Mg0.375Zn0.625V2O4 [I4_1/a, #88], substitutionally disordered alloy / r²SCAN+U / mixing enthalpy -0.4 meV atom⁻¹ / interaction parameter of mixing Ω_mix -0.011 eV per shared site / net magnetic spin moment μ_spin 0.00 μB per atom / density 4.81 g/cc / relative excess volume V^E/V_Vegard 0.0 %